{"formula": "Fr2SeCl6", "sg": "Fm-3m", "xc": "r2SCAN+rVV10", "mean Bader atomic volume of francium [Å³]": 39.3, "mean Bader atomic volume of selenium [Å³]": 13.5, "mean Bader atomic volume of chlorine [Å³]": 30.7}
{"formula": "Sc4Pd2ZnGa", "sg": "R-3m", "xc": "r2SCAN", "D(EF) [per eV per atom]": 0.60}
{"formula": "InHf2Te4", "sg": "P2/m", "xc": "r2SCAN+rVV10", "In 5s partial density of states at the Fermi level per eV per In atom": 0.046, "In 5p partial density of states at the Fermi level per eV per In atom": 0.083, "Hf 5d partial density of states at the Fermi level per eV per Hf atom": 0.95, "Te 5s partial density of states at the Fermi level per eV per Te atom": 0.007, "Te 5p partial density of states at the Fermi level per eV per Te atom": 0.096}
{"formula": "TlPuCl4", "sg": "C2/c", "xc": "r2SCAN+rVV10", "Pu-site μ_spin magnitude (incl. SOC) [μB]": 4.52, "net μ_spin (SOC) [μB per formula unit]": 4.86}